Calculated properties

K5PdAuO2 in #123 / r2SCAN+rVV10 shifted to the HSE06 gap / ordinary refractive index at 589 nm 2.20 / index of refraction along c at a wavelength of 589 nm 2.11
Rb3Ba2NpSe6 in #12 / r2SCAN+rVV10 shifted to the HSE06 gap / n(589 nm) at 13° from the a axis 2.11 / index of refraction at 589 nm for light polarized 45° from the c-axis 2.26 / index of refraction at 32° to the b-axis for a wavelength of 589 nm 2.32
Tl2Hg2UI6 in #12 / r2SCAN+rVV10 shifted to the HSE06 gap / n(589 nm) at 16° from the a axis 2.39 / index of refraction at 589 nm for light polarized 45° from the c-axis 2.72 / real part of the refractive index for E ∥ b at 589 nm 2.79
Y3AgSiS7 in #173 / r2SCAN shifted to the HSE06 gap / ordinary refractive index at 589 nm 2.74 / index of refraction along c at a wavelength of 589 nm 2.69
NbBr3Cl in C2/m / r2SCAN+rVV10 shifted to the HSE06 gap / refractive index at 589 nm nearly parallel to a* 2.24 / real part of the refractive index for E ∥ b at 589 nm 2.83 / index of refraction at 589 nm for light polarized 5° from the c-axis 3.01
TlCaTmBr6 in #163 / r2SCAN+rVV10 shifted to the HSE06 gap / ordinary refractive index at 589 nm 1.92 / index of refraction along c at a wavelength of 589 nm 1.91
CuInW2O8 in #15 / r2SCAN shifted to the HSE06 gap / real part of the refractive index for E ∥ b at 589 nm 2.57 / refractive index at 589 nm nearly parallel to a* 3.00 / index of refraction at 589 nm for light polarized 9° from the c-axis 3.29
C8H16Mn3N6O16 in #2 / r2SCAN+U+rVV10 shifted to the HSE06 gap / index of refraction at 22° to the b-axis for a wavelength of 589 nm 1.47 / index of refraction at 589 nm for light polarized 29° from the c-axis 1.76 / n(589 nm) at 34° from the a axis 1.77
KPmO2 in #166 / r2SCAN shifted to the HSE06 gap / ordinary refractive index at 589 nm 1.90 / index of refraction along c at a wavelength of 589 nm 1.80
Cs2Bi2ZnSe5 in #62 / r2SCAN+rVV10 shifted to the HSE06 gap / refractive index for 589 nm light polarised parallel to the a-axis 2.87 / real part of the refractive index for E ∥ b at 589 nm 3.25 / index of refraction along c at a wavelength of 589 nm 3.63
La3NpO4Cl4 in P4mm / r2SCAN shifted to the HSE06 gap / ordinary refractive index at 589 nm 2.03 / index of refraction along c at a wavelength of 589 nm 1.97
Rb3TaPo3Se in #160 / r2SCAN shifted to the HSE06 gap + SOC / ordinary refractive index at 589 nm 2.85 / index of refraction along c at a wavelength of 589 nm 2.59
Cs3Na3CdCl8 in #166 / r2SCAN+rVV10 shifted to the HSE06 gap / ordinary refractive index at 589 nm 1.64 / index of refraction along c at a wavelength of 589 nm 1.65
La5Nb2O12 in #12 / r2SCAN shifted to the HSE06 gap / index of refraction along c at a wavelength of 589 nm 1.90 / real part of the refractive index for E ∥ b at 589 nm 2.07 / n(589 nm) for E ⊥ bc 2.17
KCuHfSeS2 in #63 / r2SCAN shifted to the HSE06 gap / refractive index for 589 nm light polarised parallel to the a-axis 2.84 / real part of the refractive index for E ∥ b at 589 nm 2.51 / index of refraction along c at a wavelength of 589 nm 3.21
ordered ZrSe1.5S0.5 in #31 / r2SCAN+rVV10 shifted to the HSE06 gap / refractive index for 589 nm light polarised parallel to the a-axis 4.49 / real part of the refractive index for E ∥ b at 589 nm 4.48 / index of refraction along c at a wavelength of 589 nm 3.33
Ca4Nb2O9 in #14 / r2SCAN shifted to the HSE06 gap / n(589 nm) for E ⊥ bc 2.07 / index of refraction along c at a wavelength of 589 nm 2.09 / real part of the refractive index for E ∥ b at 589 nm 2.11
K2MnI2Cl2 in #12 / r2SCAN+U+rVV10 shifted to the HSE06 gap / n(589 nm) at 19° from the a axis 1.81 / index of refraction at 589 nm for light polarized 12° from the c-axis 1.87 / real part of the refractive index for E ∥ b at 589 nm 1.88
Ba8FeNb6O24 in C2/m / r2SCAN+U shifted to the HSE06 gap / index of refraction at 589 nm for light polarized 14° from the c-axis 2.27 / index of refraction at 11° to the b-axis for a wavelength of 589 nm 2.32 / n(589 nm) at 18° from the a axis 2.34
CuMg30MnO32 in #123 / r2SCAN+U shifted to the HSE06 gap / ordinary refractive index at 589 nm 2.08 / index of refraction along c at a wavelength of 589 nm 1.70
MnGa2PoO8 in #65 / r2SCAN shifted to the HSE06 gap / refractive index for 589 nm light polarised parallel to the a-axis 2.81 / real part of the refractive index for E ∥ b at 589 nm 2.62 / index of refraction along c at a wavelength of 589 nm 2.85
KYZnCl6 in P-31c / r2SCAN+rVV10 shifted to the HSE06 gap / ordinary refractive index at 589 nm 1.73 / index of refraction along c at a wavelength of 589 nm 1.70
Y2ScCrS6 in #14 / r2SCAN shifted to the HSE06 gap / n(589 nm) at 27° from the a axis 2.98 / real part of the refractive index for E ∥ b at 589 nm 3.15 / index of refraction at 589 nm for light polarized 60° from the c-axis 3.21
AlICl6 in #4 / r2SCAN+rVV10 shifted to the HSE06 gap / real part of the refractive index for E ∥ b at 589 nm 1.85 / index of refraction at 589 nm for light polarized 44° from the c-axis 1.99 / n(589 nm) at 36° from the a axis 2.14